{"compound": "baddeleyite-type HfO2", "system": "point defect W_i, charge -1, spin 1/2, about C1 symmetry, nucleus: O with 3 Hf at 2.13 to 2.21 Å and 1 W at 2.14 Å, 2.14 Å from the atom with the most spin", "method": "DD-PBE0 on HSE06 geometries", "isotropic hyperfine parameter a for ¹⁷O [MHz]": 0.03, "uniaxial hyperfine constant b of the oxygen-17 nucleus (A∥ = a + 2b) [MHz]": -3.84, "site spin magnetisation (Voronoi-cell integration) [electrons]": 0.033}
{"compound": "α-quartz SiO2", "space_group": "P3221", "system": "Ir on Si's site, charge +2, spin 1/2, about C2 symmetry, nucleus: O with 1 Si at 1.74 Å and 1 Ir at 1.77 Å, 1.77 Å from the atom with the most spin, mean of 2 alike", "method": "HSE06", "isotropic hyperfine parameter a for ¹⁷O [MHz]": -10.2, "uniaxial hyperfine constant b of the oxygen-17 nucleus (A∥ = a + 2b) [MHz]": -23.4, "oxygen-17 quadrupole coupling constant (QCC) [MHz]": -7.27, "η": 0.15, "site spin magnetisation (Voronoi-cell integration) [electrons]": 0.117, "site-projected net spin of s character (PAW sphere) [electrons]": 0.002}